{"compound": "transition-state structure for N diffusing into the Ru(10-11) slab", "system": "4.5 nitrogen atoms per square nanometre adsorbed (3 per cell), the most weakly bound one between its most stable site up to 2.15 Å deep and its most stable site 2.15 to 4.3 Å deep, the others staying on the surface", "method": "rev-vdW-DF2", "ν⊥(N) (lower of two modes perpendicular to the path, fixed host) [cm⁻¹]": 740, "higher of the two N vibrational frequencies perpendicular to the path (host atoms fixed) [cm⁻¹]": 763}